crystal	system	method	remark	binding energy of the occupied level numbered 19 from the HOMO, degenerate sets counted once [eV]	binding energy of the occupied level numbered 20 from the HOMO, degenerate sets counted once [eV]	binding energy of the occupied level numbered 21 from the HOMO, degenerate sets counted once [eV]	binding energy of the occupied level numbered 22 from the HOMO, degenerate sets counted once [eV]	binding energy of the occupied level numbered 23 from the HOMO, degenerate sets counted once [eV]	binding energy of the occupied level numbered 24 from the HOMO, degenerate sets counted once [eV]
gaseous NiH(dmap)	name: (1-dimethylamino-2-propoxo)hydridonickel	G0W0@ωB97X-D3(BJ)//ωB97X-D3(BJ)	not checked against measurements	13.3	13.3	13.4	13.6	13.9	13.9